HSE06 (partly with r2SCAN force constants) + T-matrix and Boltzmann transport predicts that a Sr dopant on a Ga site (Sr_Ga) in beta-Ga2O3 (octahedrally coordinated Ga site, q = -1, without phonon-carrier scattering, orientation-averaged) (remark: the same calculation in r2SCAN missed its lab check on dopants that give free carriers; the defect's scattering is probably a little low) has a defect concentration for a 10% reduction in lattice thermal conductivity at 300 K of 3.1e+19 cm⁻³ and a defect concentration for a 50% reduction in lattice thermal conductivity at 300 K of 6.6e+20 cm⁻³.